r2SCAN+rVV10 gives a Mo(110) coating on ZnF2(110) an equilibrium interfacial distance d_0 of 1.78 Å.
r2SCAN with HSE06 band edges gives the Al2O3/largely disordered Lu3Nb interface, interfacial oxygen 7 nm⁻² (remark: a learned potential made the glass; doubtful) a p-type Schottky barrier height of 5.31 eV.
r2SCAN+rVV10 predicts that the hexagonal MgB2(10-10)/tetragonal PtS(100) interface has a shortest nearest-neighbour distance across the interface of 1.89 Å and a potential step due to the interface dipole of 0.36 eV.
r2SCAN+rVV10 with HSE06 band edges gives an α-Bi2Ti4O11(100)/trigonal Ge2Sb2Te5(0001) heterostructure a valence band offset of Bi2Ti4O11 with respect to Ge2Sb2Te5 of -2.24 eV and a conduction band offset of Bi2Ti4O11 with respect to Ge2Sb2Te5 of 0.99 eV.
r2SCAN+rVV10 gives an AgMg(110) coating on Mo-terminated Mo2B(001) a work of separation (WoS) of 2.98 J m⁻², an adhesion work (no more than twice the surface energy of the metal) of 2.18 J m⁻², a θ_c of 0 degrees and an equilibrium interfacial distance d_0 of 2.33 Å.
DFT (r2SCAN) predicts that largely disordered MoY on amorphous HfO2 (remark: a learned potential made the glass) has a work function Φ of the detached electrode of 2.980 eV and a work of separation W_sep without relaxation of 4.173 J m⁻².
r2SCAN+rVV10 predicts that the hexagonal Zr3Al3C5(0001)/tetragonal Nb4N5(100) interface has a work of interfacial separation of 2.14 J m⁻², a shortest nearest-neighbour distance across the interface of 1.81 Å and a work function difference (Zr3Al3C5 minus Nb4N5) of -1.71 eV.
DFT (r2SCAN) predicts that a SiGe channel with a Si0.8Mg0.2O1.8 dielectric (remark: a learned potential made the glass; this method failed its lab check) has a gate dielectric density of 2.245 g/cm³ and an insulator ε_∞ of 2.160.
r2SCAN+rVV10 gives P21/c HfO2(10-1) on Pm-3m NiAl(110) (remark: this method missed its lab check) a film's static dielectric constant along the surface normal of 16.2.
r2SCAN+rVV10 predicts that the AlB2-type YSi2(10-11)/rhombohedral Bi2Te3(0001) interface (remark: this method failed a lab check: work of separation) has a work of interfacial separation of 0.50 J m⁻².
r2SCAN+rVV10 with HSE06 band edges gives the fcc Cu(111)/trigonal Pr2O2S(0001) contact (remark: this method failed a lab check: a barrier's change between two metals on one substrate; 4f levels left out) an n-type Schottky barrier height of 1.36 eV and a p-type Schottky barrier height of 2.52 eV.
r2SCAN+rVV10 gives P4/mmm MnPt(001) on Fd-3m ZnGa2O4(100) a shortest nearest-neighbour distance across the interface of 1.89 Å and a potential step due to the interface dipole of -1.43 eV.
r2SCAN+rVV10 gives Pnma YScO3(100) on Im-3m Mo(110) (remark: this method missed its lab check) an out-of-plane ε_∞ of the film of 4.43.
r2SCAN+rVV10 gives the rhombohedral CuAlO2(01-12)/cubic AlAs(110) interface a work of interfacial separation of 0.68 J m⁻², a shortest nearest-neighbour distance across the interface of 1.80 Å and a potential step due to the interface dipole of -0.72 eV.
DFT (r2SCAN) predicts that interfacial Te_P in TiN(001)/InP(001) (0.72×10¹⁴ cm⁻²) (remark: the reference site may not be converged; an idealized interface; this method failed its lab check on Si and Ge) has a segregation energy from bulk InP of -1.07 eV.
r2SCAN+rVV10 gives F-43m GaSb(110) on Pnma GeS(100) a work of interfacial separation of 0.28 J m⁻², a shortest nearest-neighbour distance across the interface of 3.38 Å and a potential step due to the interface dipole of -0.13 eV.
r2SCAN with HSE06 band edges gives the ZrO2/Ba3Si interface (remark: a learned potential made the glass; doubtful) a p-type Schottky barrier height of 4.347 eV.
r2SCAN+rVV10 gives the rutile RuO2(100)/rhombohedral GaBO3(10-11) interface (remark: this method failed a lab check: work of separation) a work of interfacial separation of 1.08 J m⁻².
r2SCAN+rVV10 with HSE06 band edges predicts that a Zr(0001) coating on β-silicon nitride-type Si3N4(10−10) has an n-type Schottky barrier height of 2.93 eV.
a dielectric-dependent hybrid + spin-orbit coupling gives PbZr0.5Sn0.5O3/Ca0.5Pb0.5Zr0.5Hf0.5O3 on Ba0.5Ca0.5Zr0.75Ti0.25O3(001) a valence band offset of PbZr0.5Sn0.5O3 with respect to Ca0.5Pb0.5Zr0.5Hf0.5O3 of -0.453 eV, a theoretical E_g(PbZr0.5Sn0.5O3) of 3.201 eV and a theoretical E_g(Ca0.5Pb0.5Zr0.5Hf0.5O3) of 4.482 eV.
r2SCAN+rVV10 with HSE06 band edges gives the cubic Ir(110)/orthorhombic GdAlO3(001) contact (remark: this method failed a lab check: a barrier's change between two metals on one substrate; 4f levels left out) an n-type Schottky barrier height of 4.30 eV and a p-type Schottky barrier height of 2.54 eV.
DFT (r2SCAN) gives carbon replacing germanium or silicon at the interface of PtSi(110) on Si0.5Ge0.5(111) (1.25×10¹⁴ cm⁻²) (remark: another sort of site lies lower; an idealized interface; this method failed its lab check) an E_rel (Ge site, Si0.5Ge0.5 interior, main interface site = 0) of 1.43 eV, an E_rel (Si site, Si0.5Ge0.5 interior, main interface site = 0) of 1.47 eV, a substitutional impurity energy on the germanium site in the sixth atomic plane of Si0.5Ge0.5, referenced to the principal interface site of 1.36 eV, a ΔE vs. main interface site (Ge site, 3rd atomic layer of Si0.5Ge0.5) of 0.99 eV, a total energy with the impurity replacing Si in the first atomic layer of Si0.5Ge0.5 minus that with it at the main interface site of 1.06 eV and a total energy with the impurity replacing Si in the first atomic layer of PtSi minus that with it at the main interface site of 0.00 eV.
r2SCAN+rVV10 predicts that the monoclinic CuAl(001)/rhombohedral Bi2Te3(0001) interface (remark: this method failed a lab check: work of separation) has a work of interfacial separation of 0.98 J m⁻².
r2SCAN+rVV10 with HSE06 band edges gives R-3m Ba3Nb2O8(01-12) on P4/nmm ThOTe(001) a valence band offset of Ba3Nb2O8 with respect to ThOTe of -3.33 eV and a conduction band offset of Ba3Nb2O8 with respect to ThOTe of 2.32 eV.
r2SCAN+rVV10 gives the fcc Pt(110)/tetragonal CuInS2(110) interface a shortest nearest-neighbour distance across the interface of 2.28 Å and a potential step due to the interface dipole of 0.69 eV.
r2SCAN+rVV10 with HSE06 band edges predicts that an orthorhombic BaTiO3(010)/trigonal Si3N4(10-10) heterostructure has a valence band offset of BaTiO3 with respect to Si3N4 of -1.90 eV and a conduction band offset of BaTiO3 with respect to Si3N4 of -4.53 eV.
DFT (r2SCAN) predicts that Te substituting for Si at the NiSi2(001)/Si(001) interface (1.69×10¹⁴ cm⁻²) (remark: the Fermi level reaches a band edge; a lone dopant may differ; an idealized interface; this method failed its lab check) has an electron Schottky barrier height of 0.02 eV and a SBH for holes of 0.76 eV.
r2SCAN+rVV10 with HSE06 band edges predicts that P42/mnm SnO2(100) on P-3m1 SnSe2(0001) has a valence band offset of SnO2 with respect to SnSe2 of -2.05 eV and a conduction band offset of SnO2 with respect to SnSe2 of -0.47 eV.
r2SCAN+rVV10 with HSE06 band edges gives a trigonal ZrS2(0001)/hexagonal MoS2(0001) heterostructure a valence band offset of ZrS2 with respect to MoS2 of -1.04 eV and a conduction band offset of ZrS2 with respect to MoS2 of -0.81 eV.
r2SCAN+rVV10 with HSE06 band edges predicts that a tetragonal SnO(001)/mullite-type Bi2Al4O9(010) heterostructure has a valence band offset of SnO with respect to Bi2Al4O9 of 2.07 eV and a conduction band offset of SnO with respect to Bi2Al4O9 of -1.54 eV.
DFT (r2SCAN) gives selenium substituted for germanium or silicon at the interface of Si0.75Ge0.25 grown on Si(110) (1.19×10¹⁴ cm⁻²) (remark: the alloy is an ordered stand-in) an energy at the Ge site in the second atomic layer of Si0.75Ge0.25 relative to the main interface site of 0.00 eV and an E_rel (Ge site, Si0.75Ge0.25 interior, main interface site = 0) of -0.02 eV.
r2SCAN+rVV10 predicts that P-43m Cu3NbSe4(110) on P63/mmc WSe2(0001) has a work of interfacial separation of 0.33 J m⁻², a shortest nearest-neighbour distance across the interface of 2.37 Å and a potential step due to the interface dipole of 0.55 eV.